Sr₅Cu in Cm; r²SCAN; calculated band gap: 0.00 eV
YRh₂Zn₁₀ in Fmmm; r²SCAN; N(E_F): 0.43 per eV per atom